DFT results

| Formula | Symmetry | System | Functional | Remark | Result |
|---|---|---|---|---|---|
| SnMg₄Se₃Te₂ | Cm, monoclinic | - | HSE03 | - | median energy of optical transitions 4.262 eV |
| chalcopyrite MgSiAs₂ | - | Sn atom occupying an As lattice site, dopant: Sn, 12.5% | vdW-DF-cx | - | net μ_spin per cell 0.924 μB; highest spin moment of any atom 0.242 μB |
| MnP-type RhAs | - | (100) surface plane, 11.2 Å thick film | TM | doubtful: it includes the strain energy of another functional's geometry | surface energy γ 1.92 J/m2 |
| Y4TaN5 | I4 | (110) surface, 21.1 Å film | HSEsol | - | density of states N(E) averaged over approximately E_F ± 0.2 eV 0.278 states/eV per atom |